DFT results

- diffusion of the pair of substitutional Cu and a vacancy on Ta sites along the (10-12) twin boundary in WC-type TaN: RPBE (remark: not checked against measurements; the defect probably lies lower away from the boundary; not relaxed in its magnetic state) E_seg relative to the same defect in bulk TaN (negative = bound) -1.24 eV